Calculated properties

| Compound | Symmetry | System | Theory | Ionization potential [eV] |
|---|---|---|---|---|
| rubidium fluoride(001) surface | Fm-3m | 8.2-Å-thick slab | DFT-PBE | 5.63 |